When interstitial O at the asymmetric 35.4° grain boundary (1 -4 1)/(-11 -4 5) (Σ27) in fcc Rh (site ranked 1 of 146 from the most stable by a learned potential, 1.09 solute atoms per nm²) is calculated with DFT (r2SCAN), the smallest distance between an oxygen atom and any rhodium atom is 1.98 Å, the net Bader charge of the O solute atom is -0.88 e and the volume of the O solute's Voronoi cell is 12.3 Å³.